SnAs₄S₇ [P2₁/m] was studied in r2SCAN+rVV10 shifted to the HSE06 gap, where its 589 nm index of refraction with vibration direction nearly normal to (001) equals 3.47, its refractive index n at 5° from [100] (λ = 589 nm) equals 4.09 and its nb(589 nm) equals 4.88. beta-V₂N [P-31m] was studied in r2SCAN meta-GGA, where its C_abs/V of a small sphere in water (400–700 nm) equals 11 μm²/μm³ and its C_abs/V of a small sphere in water (700–1350 nm) equals 3.8 μm²/μm³. Within r2SCAN meta-GGA, LaAuCd [P-62m] is found to have a mean Bader charge on lanthanum atoms of 1.51 e, a mean Bader charge on gold atoms of -1.36 e and a mean Bader charge on cadmium atoms of -0.15 e. Within r2SCAN+U, LiZnVF₆ [P321] is found to have an electron density-of-states effective mass of 28 mₑ, a conduction-band effective DOS at 300 K of 3.6e+21 cm⁻³, an energy difference from the first conduction band to the next with the same spin of 0.00 eV, a separation between Ec↑ and Ec↓ of 1.26 eV, a valence band DOS mass of 26 mₑ and a 300 K effective density of valence-band states NV of 3.4e+21 cm⁻³. Within r2SCAN meta-GGA, Ba₂InSn₃ [Fmmm] is found to have a C_abs/V of a small sphere in water (400–700 nm) of 16 μm²/μm³ and a C_abs/V of a small sphere in water (700–1350 nm) of 8.8 μm²/μm³. Within r2SCAN meta-GGA, Cu₃Au₃Zn [P6₃/m] is found to have a bare intraband plasma frequency ħω_p of 7.20 eV, a smallest eigenvalue of the unscreened plasma frequency tensor of 6.65 eV, a negative of the ratio of the real to the imaginary part of the permittivity at 633 nm of 1.6, an absorptance averaged over the solar spectrum in the opaque limit of 21 %, a daylight transmission at 10 nm thickness of 35 % and a hyperbolic spectral bandwidth Δ(ħω) of 0.00 eV. Within r2SCAN+rVV10, C10H5ClO3 [P-1] is found to have a CBM effective mass of 5.60 mₑ. Within r2SCAN meta-GGA, Ba₃Sn₁₁ [Immm] is found to have a nearest-neighbour Sn–Sn distance of 3.00 angstrom and a Ba–Sn nearest-neighbor distance of 3.67 angstrom. Tc₂Br₈F [P-1] was studied in r2SCAN+rVV10, where its m(Tc) equals 1.53 Bohr magnetons and its m(F) equals 0.09 Bohr magnetons. Y₂CuZn₃Al₄ [P-4m2] was studied in r2SCAN meta-GGA (remark: metallic, and in good metals electrons carry most of the heat), where its B/G equals 1.89, its longitudinal sound velocity equals 5.49 km s⁻¹, its vt equals 3.06 km s⁻¹, its mean sound velocity vm equals 3.41 km s⁻¹, its TD equals 387 K and its minimum lattice thermal conductivity κ_min equals 0.94 W/(m K). Ta3Fe [P4/mmm] was studied in r2SCAN + SOC, where its local orbital moment on Fe for spin quantisation along the c axis equals 0.067 Bohr magnetons and its Fe orbital magnetic moment (spin quantization axis along a) equals 0.067 Bohr magnetons. Ta₂NbO₇F [Cmmm] was studied in r2SCAN shifted to the HSE06 gap, where its long-wavelength refractive index equals 2.21, its electronic dielectric constant equals 4.90, its index of refraction at 589 nm equals 2.30, its birefringence in the long-wavelength limit equals 0.382, its birefringence at 589 nm equals 0.455 and its Abbe number (νd) equals 20. Tl2HgThBr6 [R3] was studied in r2SCAN shifted to the HSE06 gap + SOC, where its absorption threshold for vertical transitions at α = 1 μm⁻¹ equals 3.80 eV, its computed onset–gap separation (E_onset − E_gap) equals 0.08 eV, its absorption threshold for vertical transitions at α = 10 μm⁻¹ equals 3.98 eV, its direct optical absorption coefficient α at λ = 589 nm equals 0.00 per μm and its maximum theoretical PV efficiency for a 0.5-micrometer-thick absorber (direct absorption only) equals 0.2 %. Within r2SCAN meta-GGA, Mn2Pd8S [P4/mmm] is found to have an average interband ε₂ between 800 and 2500 nm of 42. CuCdCl₄ [C2/c] was studied in r2SCAN+rVV10, where its electron density-of-states effective mass equals 30 mₑ, its conduction-band effective DOS at 300 K equals 4e+21 cm⁻³, its energy difference from the first conduction band to the next with the same spin equals 0.00 eV, its effective mass (holes) equals 4.3 mₑ, its hole effective mass parallel to the layers equals 3.0 mₑ and its valence band DOS mass equals 6.0 mₑ. Within r2SCAN meta-GGA, CrRh₆Ir₂ [C2/m] is found to have a Cr–Rh nearest-neighbor distance of 2.63 angstrom, a Rh–Ir nearest-neighbor distance of 2.66 angstrom and a nearest-neighbour Rh–Rh distance of 2.66 angstrom.